First-principles data

[PBE+D3(BJ)] As4OSe4Te (space group Cm, No. 8): ρ_calc = 5.538 g/cm^3, mean distance to the closest neighbouring atom = 2.419 Å, lattice parameter a = 19.12 Å, cell length b = 3.751 Å, c-axis lattice parameter = 6.410 Å, conventional unit cell angle β = 98.04 deg
[PBE] rock-salt ScN (space group Fm-3m), +3% biaxial strain in the (001) plane: ρ_calc = 4.085 g/cm^3, mean distance to the closest neighbouring atom = 2.221 Å, shortest center-to-vertex distance in the N coordination polyhedron = 2.221 Å, first-shell N bond distance (max.) = 2.323 Å, strain component in the direction normal to (001) = -1.531 % [experiment: unstrained ScN (cubic, Fm-3m): density 4.21 g/cm³ (theoretical density)]
[PBEsol] GaAgOTe (space group R3m, No. 160): ρ_calc = 7.116 g/cm^3, mean distance to the closest neighbouring atom = 2.520 Å, lattice parameter a = 3.125 Å, c-axis lattice parameter = 26.58 Å, mean bond length between the Te site and its 6 nearest neighbours = 3.112 Å
[r2SCAN] Au4NF (space group I-4m2, No. 119): ρ_calc = 13.43 g/cm^3, mean distance to the closest neighbouring atom = 2.179 Å, lattice parameter a = 7.100 Å, c-axis lattice parameter = 4.027 Å, mean bond length between the F site and its 4 nearest neighbours = 2.565 Å
[r2SCAN] In3P2As (space group Imm2): ρ_calc = 5.005 g/cm^3, mean distance to the closest neighbouring atom = 2.570 Å
[PBE] ScAuSe2 (space group I4_1/amd, No. 141): ρ_calc = 7.295 g/cm^3, mean distance to the closest neighbouring atom = 2.728 Å, lattice parameter a = 5.413 Å, c-axis lattice parameter = 12.43 Å, mean bond length between the Au site and its 4 nearest neighbours = 2.728 Å
[PBE] barium stannate (space group P6_3/mmc, No. 194): ρ_calc = 5.938 g/cm^3, mean distance to the closest neighbouring atom = 2.291 Å, lattice parameter a = 5.970 Å, c-axis lattice parameter = 5.509 Å, mean bond length between the Sn site and its 6 nearest neighbours = 2.117 Å [experiment: BaSnO3 (cubic, Pm-3m): density 7.24 g/cm³ (298 K)]
[PBE] Al7P4As3 (space group R3m, No. 160), 14% unlike-species pairs, R3m ordering: ρ_calc = 2.902 g/cm^3, mean distance to the closest neighbouring atom = 2.410 Å, lattice parameter a = 3.961 Å, c-axis lattice parameter = 67.93 Å
[PBEsol] GaCu6Si (space group Pmm2, No. 25): ρ_calc = 8.433 g/cm^3, mean distance to the closest neighbouring atom = 2.525 Å, lattice parameter a = 4.123 Å, cell length b = 5.132 Å, c-axis lattice parameter = 4.459 Å, mean bond length between the Si site and its 12 nearest neighbours = 2.542 Å
[PBEsol] GaTiLa2O6 (space group P4/mmm, No. 123): ρ_calc = 6.925 g/cm^3, mean distance to the closest neighbouring atom = 2.096 Å, lattice parameter a = 3.884 Å, c-axis lattice parameter = 7.812 Å, mean bond length between the Ga site and its 6 nearest neighbours = 1.938 Å
[PBE] cubic BAs (space group F-43m), +0.5% biaxial strain in the (001) plane: ρ_calc = 5.058 g/cm^3, mean distance to the closest neighbouring atom = 2.091 Å, shortest center-to-vertex distance in the B coordination polyhedron = 2.091 Å, first-shell B bond distance (max.) = 2.091 Å, strain component in the direction normal to (001) = -0.243 % [experiment: unstrained BAs (zincblende, F-43m): density 5.22 g/cm³ (300 K)]
[PBEsol] AlSrSi (space group P-6m2, No. 187): ρ_calc = 3.268 g/cm^3, mean distance to the closest neighbouring atom = 2.759 Å, lattice parameter a = 4.242 Å, c-axis lattice parameter = 4.652 Å, mean bond length between the Si site and its 3 nearest neighbours = 2.449 Å